Compound; Symmetry; Functional; Remark; Formation enthalpy [eV per atom]
ordered Sr0.5Ca0.5Au2Al; C2/m, monoclinic; PET-OMat-S (machine-learned potential); -; -0.66
BaO3Pd; P63mc, hexagonal; DFT-r2SCAN; -; -1.70
Cu2Ge2Np; I4/mmm, tetragonal; DFT-r2SCAN; -; -0.38
Ba2Fe2O9SnSr; P-3m1, trigonal; DFT-r2SCAN; -; -2.28
HfNbSSeTe2; P1, triclinic; rVV10; -; -0.86
CuSe2Y; P2/m, monoclinic; PET-OMat-S (machine-learned potential); -; -1.23
ordered Mg0.5Zn0.5InSn; Ibam, orthorhombic; DFT-r2SCAN; -; 0.02
AlCaZn3; I4mm, tetragonal; SOGGA; doubtful: it includes the strain energy of another functional's geometry; -0.17